compound, space group, system, method, remark, calculated band gap [eV], experimental value
Fr₂MnI₂Cl₄, No. 139, "(001)-plane biaxial strain: +1%, cell clamped out of plane", hybrid DFT (HSE06), -, 1.09, -
NaMgSb, No. 129, -, DFT (LDA), -, 1.02, -
SnZr₃, No. 139, -, r2SCAN+rVV10, -, 0.00, "SnZr3 (A15, Pm-3n): band gap 0 eV (a metal, no gap)"
SnGeSi, P3m1, -1% biaxial strain in the (0001) plane, hybrid DFT (HSE06), doubtful, 0.22, -
LiIrSe₂, No. 164, -, DFT (LDA), -, 0.64, -
Pb₄CGe₃, No. 156, -, hybrid DFT (HSE06), -, 0.00, -
MgCdS2, R3m, at 6 GPa, hybrid DFT (HSE06), -, 3.22, -
CsRbH₂Br₄, No. 97, -, hybrid DFT (HSE06), -, 5.56, -